{"formula": "amorphous InGaZnO₄", "case": "O atom (bonded to 1 In, 2 Ga and 1 Zn; 2.69 Å from the defect) at an O vacancy holding two H (charge 0; as two H on metals; the missing O was bonded to 2 In and 1 Ga; nearest metals In at 2.0 Å, Ga at 2.0 Å, In at 2.9 Å, Ga at 3.6 Å and Ga at 3.9 Å)", "xc": "HSE06 on r²SCAN geometries", "remark": "such values missed their lab check; a learned potential made the glass; includes a lasting rearrangement of the glass", "¹⁷O quadrupole coupling C_Q (eQV_zz/h) [MHz]": -4.56}